r²SCAN+rVV10 run on hydroxylated monoclinic ZrO2(001), with 7.5 bridging OH per nm², after replacing 0.9 OH per nm² by Cl, 1.07 nm² cell (remark: from a provisional projection) finished: average ICOHP of the Cl-Zr bonds for added Cl coordinated to 2 Zr = -2.71 eV, ICOBI bond index of the Cl–Zr bonds, averaged over added Cl with Zr coordination number 2 = 0.43